Computed values

r2SCAN run on Be₂V in P6₃/mmc, lattice fixed to that of Be₂Mo finished: ρ_ph(300 K) in the ab plane = 41.15 uOhm cm, phonon-induced electrical resistivity in the c direction at 300 K = 27.71 uOhm cm, electron-phonon coupling constant λ = 0.206, electron mean free path (EMFP) at 300 K = 6.628 nm
r2SCAN run on Mg₂Pd₃Sb in P3̄m1 finished: ρ_ph(300 K) in the ab plane = 17.79 uOhm cm, phonon-induced electrical resistivity in the c direction at 300 K = 16.81 uOhm cm, electron-phonon coupling constant λ = 0.481, electron mean free path (EMFP) at 300 K = 7.688 nm